formula & symmetry & case & functional & remark & result & experimental value \\
\hline
Ti2AlN & P63/mmc & interstitial O & DFT (r2SCAN) & - & interstitial oxygen binding energy 3.75 eV; volume change on inserting one O atom 3.1 Å³; change in total magnetic moment of the cell on adding one O atom 0.00 Bohr magnetons & - \\
Mg2LaSb2 & P-3m1 & - & r2SCAN+rVV10 & - & calculated band-gap energy 0.00 eV & - \\
Ag7K24SbF48 & P-1 & - & hybrid DFT (HSE06) & - & calculated min. direct gap 1.47 eV & - \\
InCa2N(001) & Cmcm & - & DFT (r2SCAN) & on (001), next to Ca, In and N, at a higher saddle than the lowest, with the bond at 1.79 Å & r2SCAN saddle-point energy for N2 dissociation 1.957 eV & - \\
Sn3S4 & R-3m & - & r2SCAN+rVV10 & - & net magnetic moment μ 0.00 μB per atom & - \\
FeHf3N(023) & Cmcm & - & DFT (r2SCAN) & - & surface energy per unit area 2.18 J m-2 & - \\
bismuth copper selenium oxide & P4/nmm & - & hybrid DFT (HSE06) & - & calculated min. direct gap 1.26 eV; calculated E_g (with SOC) 0.74 eV; volumetric mass density 8.83 g/cc; decomposition energy ΔE_d (compound minus competing phases) -43 meV atom⁻¹ & band gap = 0.8 eV (ZrSiCuAs type, indirect), density = 8.9 g/cm³ (298 K, theoretical density from cell) \\
Al7Ta16SbO48 & Fmmm & no spin & DFT (r2SCAN) & - & E_form -2.97 eV/atom & - \\
IrLa(010) & Cmcm & - & DFT (r2SCAN) & - & workfunction 2.70 eV & - \\
silver metagermanate & P2_12_12_1 & - & DFT (r2SCAN) & - & self-trapped hole (STH) level above E_v 0.46 eV; self-trapping energy E_ST of a hole 0.04 eV; depth of the self-trapped hole level on O 0.00 eV & - \\
PbIn4Sr3 & Cmcm & - & DFT-PBEsol & - & E_form -0.52 eV/atom & - \\
Li2In2SiS6 & Cc & - & DD-r2SCANH with spin-orbit coupling & - & energy by which the lowest direct gap exceeds the band gap with the DD-r2SCANH functional 0.00 eV & - \\